With rVV10, we obtain for C5H6N4O (space group P21) (remark: doubtful: the cell isn't fully relaxed) a reciprocal of the direction-averaged inverse hole effective mass of 7.468 m0.
With MACE-MPA-0 (machine-learned potential), we obtain for CoPd4Sn5 (space group P4/mmm) (remark: without LO-TO splitting) a highest phonon wavenumber at q = 0 (without LO–TO splitting) of 161 1/cm.